tetragonal Ni3Pt2 in P4mm, tetragonal; r2SCAN meta-GGA; volume: 12.7 Å³/atom
MnFe3Si4 in R3; r2SCAN meta-GGA; volume: 11.1 Å³/atom
orthorhombic GdSn22SbO48 in Cmm2, orthorhombic; r2SCAN meta-GGA; volume: 12.2 Å³/atom
SbSF in Pna21; r2SCAN+rVV10; volume: 20.3 Å³/atom
GaCrS3 in P3c1; r2SCAN+rVV10; volume: 19.9 Å³/atom
hexagonal Be3TaN3 in P-6m2, hexagonal; r2SCAN meta-GGA; volume: 7.9 Å³/atom
monoclinic MgFeO2 in P21/c, monoclinic; r2SCAN+U; volume: 9.8 Å³/atom
rhombohedral cesium hexafluoroarsenate in R-3m, rhombohedral; r2SCAN meta-GGA; volume: 17.5 Å³/atom